Calculated properties

Boltzmann equation in r2SCAN+rVV10, with Zn's mass set to 112.4 run on stannite ZnCu2SiTe4 (space group I-42m), temperature: 300, mass of: Zn, mass: 112.4 finished: coherence fraction κC/(κP + κC) at room temperature from r2SCAN BTE calculations with one element's mass modified = 1.19 %, Γ_4ph/Γ_total of heat-carrying phonons at room temperature (r2SCAN, BTE, mass of one element changed) = 14.4 %, phonon mean free path at 50% cumulative lattice thermal conductivity at room temperature (BTE, r2SCAN, one element's mass changed) = 155.8 nm, lattice thermal conductivity along the a axis at room temperature from the Boltzmann transport equation in r2SCAN with the atomic mass of one element changed = 8.20 W/(m·K), r2SCAN lattice thermal conductivity κ_lat in the b direction at room temperature from the Boltzmann transport equation with one element's mass altered = 8.20 W/(m·K), κL along c at room temperature (r2SCAN BTE, mass of one atomic species changed) = 7.19 W/(m·K)
r²SCAN run on SnTiO4 (space group Cmmm) finished: magnetic moment = 0.0 μ_B/atom
HSE run on Ga4Mg3O9 (space group Cmm2) finished: calculated VBM–CBM gap = 3.5 eV
r2SCAN+rVV10 run on InAu2Mg7(001) surface (space group I4/mmm) finished: specific surface energy = 0.9 J/m²
r2SCANh, of the electrons alone, at long wavelengths run on Zn5TeSe4 (space group I-4) finished: birefringence = 0.002, refr. index = 2.523
r2SCAN+rVV10 run on YTaGe (space group P4/nmm) finished: theoretical density = 9.07 g/cm³, decomposition energy (negative if stable) = 5 meV per atom, E_coh = 6.29 eV atom⁻¹, D(EF) = 0.30 per eV per atom
r²SCAN run on 6H-Ta2Ba4O9 (space group P6_3/m), gap: own, wavelength: 589, thickness: 500 finished: calculated absorption onset relative to the band gap = 0.12 eV, calculated Kane energy EP of the lowest direct interband transition = 0.14 eV, index of refraction at 589 nm = 1.95, double refraction for 589 nm light = 0.069
r²SCAN run on W2Bi3SbO12 (space group P1) finished: bulk elastic modulus = 55 GPa
r2SCAN+rVV10 run on AgCdGaTe3 (space group Cc) finished: bulk elastic modulus = 46 GPa
Boltzmann equation in PBEsol run on Hf4CaN6 (space group Cmcm), temperature: 300, grain: 20 finished: average phonon thermal conductivity at room temperature from Boltzmann transport with the PBEsol functional = 13.21 W/(m·K), smallest eigenvalue of κ_lat (PBEsol, phonon BTE, T = 300 K) = 6.64 W/(m·K), max/min anisotropy ratio of κ_lat at room temperature from Boltzmann transport calculations using the PBEsol functional = 3.44, mean frequency-normalised phonon broadening at room temperature from Boltzmann transport with the PBEsol functional = 1.20 %, relative contribution of phonon coherences to the lattice thermal conductivity at room temperature (BTE, PBEsol) = 2.70 %, average lattice thermal conductivity for a grain size of 20 nm at room temperature (BTE, PBEsol) = 5.17 W/(m·K)
r²SCAN run on Nb2CAs MAX phase (space group P6_3/mmc) finished: shear modulus G = 130 GPa, elastic modulus = 325 GPa
HSE run on zincblende zinc monosulfide, temperature: 300, grain: 20 finished: κL along the highest-κL direction (BTE, HSE06, 300 K) = 35.35 W/(m·K), HSE06-BTE average κ_lat at room temperature with no isotope scattering = 39.47 W/(m·K), 4ph share of the total scattering rate of heat-carrying phonons at room temperature (HSE06 phonon BTE) = 17.7 %, thermal-conductivity-weighted median phonon mean free path at room temperature from HSE06 BTE calculations = 305.6 nm, a-axis lattice thermal conductivity at room temperature (BTE, HSE06) = 35.35 W/(m·K), HSE06-BTE κl ∥ b at room temperature = 35.35 W/(m·K) [lab value: thermal conductivity = 27.2 W/(m K) (298 K, multispectral-grade CVD)]
HSE run on ZnMnTe2 (space group P-4m2), temperature: 300 finished: 4ph share of the total scattering rate of heat-carrying phonons at room temperature (HSE06 phonon BTE) = 22.0 %, thermal-conductivity-weighted median phonon mean free path at room temperature from HSE06 BTE calculations = 228.6 nm
Meep, on r2SCAN run on HgPm6Se4 (space group Cmcm) finished: polarization extinction ratio (PER) of the wire grid at 365 nm = 11.4 dB, transmission of the wire grid at 365 nm = 61 %
r2SCAN+DMFT at 600 K with a fixed double counting, paramagnetic, with an assumed rate for phonons run on AlMnHo (space group Imma) finished: DMFT resistivity at 600 K = 149 μΩ·cm, thermopower at 600 K from DMFT = 0.3 uV/K
r²SCAN run on Ca2Pd3Au (space group R-3m) finished: shear modulus G = 41 GPa, elastic modulus = 109 GPa
r²SCAN run on AlPu3 (space group Pm-3m) finished: formation energy from the elements = -0.3 eV atom⁻¹
Meep, on r2SCAN run on MoScGe (space group P-62m) finished: polarization extinction ratio (PER) of the wire grid at 365 nm = 33.3 dB, transmission of the wire grid at 365 nm = 66 %
an independent-particle absorption spectrum (r2SCAN, shifted to HSE06's gap) run on ordered CdTe0.875Se0.125 (space group F-43m) finished: calculated absorption onset relative to the band gap = 0.03 eV
r²SCAN run on Na2Pd6B (space group Fm-3m), (111) surface finished: specific surface energy = 1.1 J/m²
r²SCAN run on Sc6In2O (space group Fm-3m), (111) surface finished: specific surface energy = 1.1 J/m²
r2SCAN, with independent particles run on β-divanadium nitride finished: optical constant k of the film at 365 nm = 3.15, film refractive index at 365 nm = 2.39
strained cells' stresses (r2SCAN+rVV10) run on tetradymite-type Bi2Te2Se (space group R-3m) finished: input longitudinal modulus for the AMSET calculation = 54 GPa
at 0 K, r2SCAN+rVV10 run on tin(II) oxide (space group Pmn2_1) finished: largest linear electro-optic coefficient at constant strain = 2.53 pm/V, largest product of refractive index cubed and clamped Pockels coefficient = 36.0 pm/V, constant-strain n³r normalised by the permittivity along the field for the most favourable direction = 3.36 pm/V
r2SCAN+rVV10 run on Ti2NbO6 (space group P42/mnm) finished: shear modulus G = 105 GPa, elastic modulus = 275 GPa
HSE run on Ruddlesden–Popper Sr3Ti2O7 (space group I4/mmm), temperature: 300 finished: κL along the highest-κL direction (BTE, HSE06, 300 K) = 5.35 W/(m·K), HSE06-BTE average κ_lat at room temperature with no isotope scattering = 4.45 W/(m·K), 4ph share of the total scattering rate of heat-carrying phonons at room temperature (HSE06 phonon BTE) = 15.9 %, thermal-conductivity-weighted median phonon mean free path at room temperature from HSE06 BTE calculations = 2.8 nm, a-axis lattice thermal conductivity at room temperature (BTE, HSE06) = 5.35 W/(m·K), HSE06-BTE κl ∥ b at room temperature = 5.35 W/(m·K)
phonons alone in r2SCAN, at 300 K run on Nb5Si2As (space group I4/mcm) finished: electron λ_mfp (300 K, r2SCAN, any SOC correction applied) = 4.9 nm, intrinsic (phonon-limited) resistivity ρe-ph at room temperature (r²SCAN plus SOC correction, if any) = 26.88 μΩ·cm
Eliashberg theory (on r2SCAN's linear response, with PBEsol's spin-orbit correction) run on TaBSe (space group R-3m) finished: r2SCAN electronic specific heat coefficient γ, including any spin-orbit correction = 1.47 mJ/(mol K²), Tc (anisotropic Eliashberg, r2SCAN, any SOC correction included) = 0.0 K, electron-phonon coupling constant = 0.27, Tc (isotropic Migdal–Eliashberg) = 0.0 K, λ × mean-squared phonon energy from r2SCAN (SOC correction included, if any) = 416 meV², logarithmic average phonon frequency ω_log in r2SCAN, including any spin-orbit correction = 24.2 meV
r²SCAN run on Pd7Ca3Si4 (space group C2/m) finished: shear modulus G = 44 GPa, elastic modulus = 118 GPa
the Boltzmann equation for a metal (on r2SCAN's electron-phonon coupling, with PBEsol's spin-orbit correction) run on AlB2-type hafnium diboride (space group P6/mmm) finished: electron λ_mfp (300 K, r2SCAN, any SOC correction applied) = 43.8 nm, phonon-limited electrical resistivity at room temperature = 5.58 μΩ·cm, r2SCAN resistivity of a square wire of width 8 nm at room temperature, including any spin-orbit correction = 28.9 μΩ·cm, Drude relaxation time at room temperature (r2SCAN, with any spin-orbit correction) = 41.0 fs, ratio of worst-direction to best-direction resistivity in r2SCAN, after any SOC correction = 1.19, minimum over directions of the phonon-limited resistivity ρ at room temperature (r2SCAN, with SOC correction if any) = 5.28 μΩ·cm [lab value: resistivity = 10 μΩ cm]
r2SCAN with independent particles and HSE06's gap, at long wavelengths run on Ti2SrO5 (space group Cmcm), gap: HSE06, wavelength: 589, thickness: 500 finished: n(0) (IPA) = 2.179, static birefringence Δn (IPA) = 0.055
r²SCAN run on Al3Ni4Mn (space group Im-3m) finished: volume = 12 Å3/atom